PBEsol predicts that the band of the Si-O stretch of OH bonded to Si (mixed with the bend of OH bonded to Si; motion of the slab's own bonds; the lower in wavenumber of 2 such; 3 modes per cell) at the reacting site before the step O-H* + Hf(MeCp)2Me(OMe) → O-Hf(MeCp)2Me* + MeOH on OH-terminated α-cristobalite SiO<sub>2</sub>(101) with 4.9 single Si-OH groups per nm² (1.6 nm² cell) (remark: not checked against measurements; rough, from few k-points) has an infrared intensity (per cell, summed over both in-plane directions) of 430 km/mol. PBEsol predicts that the band of the skeletal bend at C bonded to three C and Ru (the 2nd highest in wavenumber of 3 such; 2 modes per cell) at the reacting site after the step Ru(dmbd)(CO)3 → Ru(dmbd)(CO)2* + CO* (dmbd = 2,3-dimethylbutadiene) on W(110) with no preadsorbed species (1.1 nm² cell) (remark: not checked against measurements; the product may have lower forms) has an infrared intensity (per cell, field normal to the surface) of 0.7 km/mol. rev-vdW-DF2 predicts that the band of the bend of CH bonded to two C and two Mo (mixed with the C-C stretch of CH bonded to two C and two Mo; the highest in wavenumber of 5 such; one mode per cell) at the reacting site after the step C5H5* → C5H4* + H* (earlier: Cp is adsorbed alone) on bare Mo(110) (1.1 nm² cell) (remark: not checked against measurements; the product may have lower forms) has an infrared intensity (per cell, field normal to the surface) of 0.0 km/mol. rev-vdW-DF2 predicts that the band of the symmetric C-H stretch of CH3 bonded to Ga (2 modes per cell) at the reacting site before the step O-GaMe2* + H2O → O-GaMe(OH)* + CH4 (earlier: GaMe3 binds at O-H and loses Me as CH4) on amorphous InGaZnO4 with 6.9 OH per nm² (1.2 nm² cell) (remark: not checked against measurements; one small patch, and a learned potential made the glass) has an infrared intensity (per cell, field normal to the surface) of 4.6 km/mol.